Calculated properties

compound & symmetry & case & functional & remark & result \\
\hline
TaNb$_{2}$WRu$_{2}$ & P4mm & +1.5% biaxial strain in (110), no Poisson relaxation & TPSS & - & average DOS within approximately ±0.2 eV of the Fermi level 0.871 states/eV per atom \\
TaZr2Si3C6 & P3m1 & - & r²SCAN & doubtful: the average over energy may be far from the value at the Fermi level itself, and can even change the other way & average DOS within approximately ±0.4 eV of the Fermi level 0.172 states/eV per atom \\